First-principles data

According to PBE+U, EuFe₆Ge₄Si₂ (space group No. 63) has a maximum local spin moment of 6.710 μB.